formula  space group  functional  result
Fr5NaI6  C2/m  r2SCAN+rVV10  V/N 54.4 Å^3/atom
Hf2Zr3Zn3  Immm  DFT (r2SCAN)  DOS at EF with SOC 0.57 per eV per atom; atomization energy per atom with SOC 4.35 eV atom⁻¹
Mg14CuBi  P-6m2  DFT (r2SCAN)  DOS at EF with SOC 0.38 per eV per atom
La4Au9Al13  P-6m2  DFT (r2SCAN)  V/N 19.6 Å^3/atom
MnPd5Sn  P4/mmm  DFT (r2SCAN)  K0 144 GPa
Cs2K3AuP2  P63/mmc  r2SCAN+rVV10  average atomic basin volume of cesium from Bader analysis 41.5 Å^3; average atomic basin volume of potassium from Bader analysis 23.9 Å^3; average atomic basin volume of gold from Bader analysis 36.4 Å^3; average atomic basin volume of phosphorus from Bader analysis 42.7 Å^3
V6NiIr5  P2/m  DFT (r2SCAN)  average partial charge on vanadium by Bader partitioning 1.14 e; average partial charge on nickel by Bader partitioning -0.46 e; average partial charge on iridium by Bader partitioning -1.28 e
K2CaPu3O12  C2/m  DFT (r2SCAN)  net spin magnetic moment including spin–orbit interaction 3.77 μB per formula unit